According to at 0 K, r²SCAN, Ti3Sn2O10 (P1) has a largest linear electro-optic coefficient at constant strain of 30.93 pm/V, a clamped (n³r)_max of 385.0 pm/V and a highest ratio of constant-strain n³r to relative permittivity along the field of 5.79 pm/V.
According to at 0 K, r²SCAN, wurtzite SiC has a largest linear electro-optic coefficient at constant strain of 0.55 pm/V, a highest ratio of constant-strain n³r to relative permittivity along the field of 0.90 pm/V and a clamped (n³r)_max of 9.7 pm/V.
At the at 0 K, r²SCAN level, KLiTiF6 (P312) shows a largest linear electro-optic coefficient at constant strain of 1.81 pm/V, a highest ratio of constant-strain n³r to relative permittivity along the field of 0.85 pm/V and a clamped (n³r)_max of 5.4 pm/V.
According to at 0 K, r²SCAN+rVV10, chalcopyrite ZnSiAs2 has a largest linear electro-optic coefficient at constant strain of 2.87 pm/V, a clamped (n³r)_max of 103.6 pm/V and a highest ratio of constant-strain n³r to relative permittivity along the field of 8.30 pm/V.
According to at 0 K, r²SCAN, LiAlTe2 (I-42d) has a largest linear electro-optic coefficient at constant strain of 2.54 pm/V, a clamped (n³r)_max of 33.2 pm/V and a highest ratio of constant-strain n³r to relative permittivity along the field of 4.34 pm/V.
At the at 0 K, r²SCAN level, Ag2SiO3 (Cmc21) shows a largest linear electro-optic coefficient at constant strain of 5.59 pm/V, a highest clamped EO figure of merit n³r of 49.9 pm/V and a n³r^S/ε in the optimum orientation (ε ∥ applied field) of 2.95 pm/V.
According to at 0 K, r²SCAN, NaLiZn3O4 (Cm) has a largest linear electro-optic coefficient at constant strain of 3.78 pm/V, a n³r^S/ε in the optimum orientation (ε ∥ applied field) of 1.61 pm/V and a highest clamped EO figure of merit n³r of 27.3 pm/V.
According to at 0 K, r²SCAN, MgZn2Se3 (Cc) has a largest linear electro-optic coefficient at constant strain of 2.23 pm/V, a highest ratio of constant-strain n³r to relative permittivity along the field of 3.46 pm/V and a clamped (n³r)_max of 29.5 pm/V.
According to at 0 K, r²SCAN, RbNaCd3O4 (Cm) has a largest linear electro-optic coefficient at constant strain of 5.27 pm/V, a n³r^S/ε in the optimum orientation (ε ∥ applied field) of 4.43 pm/V and a highest clamped EO figure of merit n³r of 45.5 pm/V.
At the at 0 K, r²SCAN level, CdAlSbTe (Pca21) shows a largest linear electro-optic coefficient at constant strain of 4.36 pm/V, a clamped (n³r)_max of 113.2 pm/V and a highest ratio of constant-strain n³r to relative permittivity along the field of 9.98 pm/V.
According to at 0 K, r²SCAN, Li2In2SiS6 (Cc) has a largest linear electro-optic coefficient at constant strain of 1.94 pm/V, a highest ratio of constant-strain n³r to relative permittivity along the field of 2.03 pm/V and a clamped (n³r)_max of 19.8 pm/V.
At the at 0 K, r²SCAN level, chalcopyrite BeSnAs2 (I-42d) shows a largest linear electro-optic coefficient at constant strain of 1.37 pm/V, a highest ratio of constant-strain n³r to relative permittivity along the field of 4.19 pm/V and a clamped (n³r)_max of 55.2 pm/V.